With DFT-PBEsol, we obtain for the (010) facet of BiMnSe3 (space group P2_1/m) (7.3 Å film) a mean nearest-neighbour (NN) spacing of 2.502 angstrom, a film thickness measured between the outermost atomic centers of 6.556 angstrom and a shortest interatomic contact of 2.326 angstrom.
With PET-OMAD-S (machine-learned potential), we obtain for the (110) facet of La2IrPd (space group P4/mmm) (7.6 Å film) a specific surface energy of 0.84 J/m².
With DFT-PBEsol, we obtain for BaBi2B2O7 (space group R32) an E_form of -2.10 eV/atom.
With r²SCAN+SOC, we obtain for an Al substitutional on Zn (next to 1 Ge and 4 Zn) in Sr2Zn5Ge3 (space group Cmm2) (1 in 15) a density of states N(E) averaged over approximately EF ± 0.4 eV of 0.220 states/eV per atom.
Calculations on a neutral Sc vacancy defect in Sc2PdCu (space group Fm-3m) (32-atom cell) with r²SCAN+rVV10 yield a density of states N(E) averaged over approximately EF ± 0.4 eV of 0.657 states/eV per atom.
Calculations on Ir6NiGa5 (space group Immm) with DFT-HSE06 (remark: doubtful: it includes the strain energy of another functional's geometry) yield an E_form of -0.56 eV/atom.
With DFT-HSE06, we obtain for the (001) facet of Ba2VO4 (space group I4/mmm) (6.6 Å film) a largest local magnetic moment (spin contribution) of 0.979 Bohr magnetons.
With DFT-r2SCAN, we obtain for the (100) facet of Fe2CoNi3 (space group Cmmm) (5.2 Å film) a mean nearest-neighbour (NN) spacing of 2.447 angstrom, a film thickness measured between the outermost atomic centers of 3.466 angstrom and a shortest interatomic contact of 2.430 angstrom.
Calculations on the (100) facet of MgZnO2 (space group Pna2_1) (8.5 Å film) with DFT-r2SCAN yield a mean nearest-neighbour (NN) spacing of 1.906 angstrom, a film thickness measured between the outermost atomic centers of 6.542 angstrom and a shortest interatomic contact of 1.854 angstrom.
Calculations on a neutral Tm vacancy in TmNi4In (space group F-43m) (24-atom cell) with DFT-r2SCAN (remark: doubtful) yield a density of states N(E) averaged over approximately EF ± 0.4 eV of 1.098 states/eV per atom and a cell spin magnetic moment of 7.917 Bohr magnetons.
Calculations on Ca substituting for Ba in Ba6IrPt2 (space group R-3) (1 in 24) with HISS yield a density of states N(E) averaged over approximately EF ± 0.4 eV of 0.540 states/eV per atom.
Calculations on Mn2Fe4Ga2C (space group P4/mmm) with DFT-PBEsol yield a second-order elastic constant C13 of 155.0 GPa, a second-order elastic constant C33 of 232.0 GPa, a second-order elastic constant C44 of 108.8 GPa, a largest local magnetic moment (spin contribution) of 2.290 Bohr magnetons and a ν (Hill average) of 0.302.
With DFT-r2SCAN, we obtain for a neutral C vacancy defect in Zr5TaC2N4 (space group P-6m2) (48-atom cell, from the pure elements) a defect formation energy of 1.66 eV.
Calculations on a Ta substitutional on Sn in HfSnPt2Se8 (space group P-1) (1 in 4) with r²SCAN+rVV10 yield a cell parameter a of 3.754 angstrom, a lattice constant b of 6.508 angstrom, a c-axis length of 12.09 angstrom, an average distance from the dopant site to its 6 nearest neighbors of 2.586 angstrom and a ΔV_atom/V_atom of -0.178 %.
With DFT-PBEsol, we obtain for the (110) surface of Ti4Al5 (space group I4/mmm) (12.2 Å film) a specific surface energy of 2.01 J/m².
Calculations on the neutral Li interstitial in InGa5P3As3 (space group P3m1) (36-atom cell) with DFT-r2SCAN yield a computed width of the largest electronic gap close to EF of 0.797 eV and a computed highest occupied to lowest unoccupied eigenvalue gap of 0.000 eV.
With DFT-r2SCAN, we obtain for the (11-20) facet of KGeVCl6 (space group P312) (13.0 Å film) an EA of 5.24 eV.
With DFT-HSE06, we obtain for the (010) facet of Co2Pt2NiAl (space group C2/m) (3.7 Å film) (remark: doubtful: the cells may be in different spin or electronic states, so their differences needn't come from the stated change) a magnetic moment per atom of 0.89 Bohr magnetons per atom.
Calculations on Hf2MoPt (space group P4/mmm) with N12 yield a density of states N(E) averaged over approximately EF ± 0.4 eV of 0.679 states/eV per atom.
Calculations on an atomically thin sheet of In2TeSe (space group Cm) (1 layer) with PET-OMat-S+D3(BJ) (machine-learned potential) yield an E_form of -0.22 eV/atom.
Calculations on an In substitutional on Si (site 1 of 2) in two-layer pseudowollastonite (monocalcium silicate) (space group C2/c) (1 in 6) with DFT-r2SCAN yield a cell spin magnetic moment of 1 Bohr magnetons and a largest local magnetic moment (spin contribution) of 0.244 Bohr magnetons.
Calculations on a neutral Br vacancy defect (site 2 of 2) in K2ScTlBr6 (space group R3) (30-atom cell) with r²SCAN+D3(BJ)-ATM yield a cell spin magnetic moment of 1 Bohr magnetons and a largest local magnetic moment (spin contribution) of 0.446 Bohr magnetons.
Calculations on LiSrBi (space group Pnma) with DFT-r2SCAN yield a cell parameter a of 8.194 angstrom, a lattice constant b of 4.916 angstrom and a c-axis length of 8.649 angstrom.
With DFT (LDA), we obtain for V substituting for As (3-fold site) in As2Se3 (space group C2/m) (1 in 12) (remark: doubtful: it includes the strain energy of another functional's geometry) a substitution energy E_sub of -0.33 eV.